DFT results

With r2SCAN, we obtain for Nd₂OSeF₂ (space group P6₃/m) a strongest infrared line of 425 cm-1, a strongest infrared line's intensity of 704 km/mol, a total infrared intensity of 3074 km/mol and a highest polar longitudinal frequency of 511 cm-1.